compound; symmetry; system; experimental value; method; remark; bulk modulus [GPa]
intermetallic Nb2WMo; P4/mmm; -; -; PET-OMat-S (machine-learned potential); -; 220
Tl2Pt3SeS; R3m; -; -; MACE-MPA-0 (machine-learned potential); doubtful: it relaxed to a cell whose proportions differ from the given one's by over 8%; 19
B1 InN; -; -; bulk modulus = 163 GPa (rock-salt, high-pressure phase, zero-pressure value, energy-dispersive XRD); PET-OMat-S (machine-learned potential); -; 150
Cu4Zn5; I4/mmm; -; -; PET-MAD-S 1.6 (machine-learned potential); doubtful: it relaxed to a cell whose proportions differ from the given one's by over 8%; 110
intermetallic Ni3In2; P-3m1; -; -; PBEsol; -; 129
B2 VRu; Pm-3m; -; -; r2SCAN; -; 272
RbLaSe2 (rubidium lanthanum selenide); R-3m; in the RbLaS2 lattice; -; r2SCAN; -; 55
Ca5Se4Te; I4/m; -; -; PET-OMAD-S+D3(BJ) (machine-learned potential); -; 52
Ba3W2O9 (barium tungsten oxide); R-3m; -; -; HSE06; -; 105
EuLaPd2As2 (europium lanthanum palladium arsenide); P-3m1; -; -; PET-OMat-S (machine-learned potential); -; 78
Pb2LaBiO6 (lead lanthanum bismuth oxide); C2/m; -; -; SOGGA; -; 85
Ni2CoAl3; P3m1; -; -; PBEsol; -; 145
intermetallic Zr2NbRh2; Immm; -; -; HSE06; -; 173
Ta5WCo4; P4/mmm; on the lattice of Ta5WMo4; -; r2SCAN; -; 138
intermetallic FePtNi3; Cmcm; -; -; EAM (force field); -; 179
TlCaO6I; P312; -; -; r2SCAN; -; 94
CdHg2SeTe2; P3m1; -; -; Stillinger-Weber (force field); -; 46
intermetallic LaIr2Ga2; I4/mmm; -; -; SevenNet-l3i5 (machine-learned potential); -; 124
HfCo2P2 (hafnium cobalt phosphide); P-3m1; -; -; PET-OMat-S (machine-learned potential); -; 177
Cs2KMoBr6 (cesium potassium molybdenum bromide); Fm-3m; -; -; HSE06; -; 15
Pt5NiSnSi2 (platinum nickel tin silicide); I-4m2; -; -; PET-OMat-S (machine-learned potential); -; 163
YInS3 (yttrium indium sulfide); Cmc21; -; -; PET-OMAD-S+D3(BJ) (machine-learned potential); -; 40
Sn5Ge10C; P3m1; -; -; MACE-MPA-0 (machine-learned potential); -; 57
TaNb2WC4 (tantalum niobium tungsten carbide); R-3m; R-3m site ordering, fraction of unlike pairs = 20%; -; MACE-MPA-0 (machine-learned potential); -; 344